Computed values

1. Ni2CrV (space group I-4m2): r²SCAN mass per unit volume 7.76 g/cm³, energy above the convex hull of competing phases 145 meV per atom, cohesive energy E_c 4.39 eV per atom, density of states at the Fermi energy 0.72 per eV per atom
2. TiHfScMgO6 (space group R3): r²SCAN energy above the convex hull of competing phases 64 meV per atom, cohesive energy E_c 6.81 eV per atom